Simulation summary

ordered Hg0.4Zn0.6S0.8Se0.2 in Imm2, no. 44 / GGA-PBEsol / unit cell dimension a: 3.932 Å / lattice parameter b: 3.953 Å / lattice constant c: 28.42 Å / density: 6.049 g/cm3 / mean nearest-neighbour (NN) spacing: 2.384 Å / smallest interatomic separation: 2.334 Å